Simulation summary

Crystal & Space group & Method & Remark & Highest zone-center phonon [cm⁻¹] \\
\hline
CdSiPAs & I212121 & r2SCAN meta-GGA & without LO-TO splitting & 461 \\
NaMgAsO4 & I-4 & DFT (PBEsol) & without LO-TO splitting & 822 \\